gaseous IrF6, name: iridium hexafluoride / ωB97X-D3(BJ) / Ir–F distance (center to ligand) 1.833 Å / smallest F–Ir–F bond angle 90 ° / maximum F–Ir–F valence angle 180 °